DFT results

According to r2SCAN with the coupling to phonons, Al2Li in P63/mmc, no. 194 has a r2SCAN Sommerfeld coefficient of 2.99 mJ/(mol K²).
According to r2SCAN with the coupling to phonons, MoTi3C3 in Cmcm, no. 63 has a r2SCAN Sommerfeld coefficient of 6.12 mJ/(mol K²).
At the r2SCAN with the coupling to phonons level, YTm6S8 in Fm-3m, no. 225 shows a r2SCAN Sommerfeld coefficient of 14.11 mJ/(mol K²).
According to r2SCAN with the coupling to phonons, BeCo3Si4 in R-3m, no. 166 has a r2SCAN Sommerfeld coefficient of 11.00 mJ/(mol K²).
At the r2SCAN with the coupling to phonons level, Ti4TaS5 in P-6m2 shows a r2SCAN Sommerfeld coefficient of 12.12 mJ/(mol K²).
According to r2SCAN with the coupling to phonons, Pd4PrTe2 in P42/mnm, no. 136 has a r2SCAN Sommerfeld coefficient of 15.57 mJ/(mol K²).
At the r2SCAN with the coupling to phonons level, In4NaSe5 in I4/m, no. 87 shows a r2SCAN Sommerfeld coefficient of 14.47 mJ/(mol K²).
At the r2SCAN with the coupling to phonons level, Be3Au2Pd in P4mm, no. 99 shows a r2SCAN Sommerfeld coefficient of 4.92 mJ/(mol K²).
According to r2SCAN with the coupling to phonons, Nb6MoB8C3 in P-3m1 has a r2SCAN Sommerfeld coefficient of 23.14 mJ/(mol K²).